formula	symmetry	system	theory	remark	result
TiAu₄(001) slab	#87	7.9 Å film	DFT-PBEsol	-	WF 4.64 eV
spinel cobalt gallate	-	neutral interstitial lithium, 28-atom cell, from the pure elements	revPBE	doubtful: it includes the strain energy of another functional's geometry	ΔEf 0.42 eV